TASK gives Si substituting for Ga near the Si3N4/GaN interfaces on both polar faces (d = 3.3 Å into GaN, interface 1: Ga-polar GaN(0001)/Si3N4) (remark: one site in one model; shallow levels aren't counted) a stable charge across the gap of GaN of 1 e.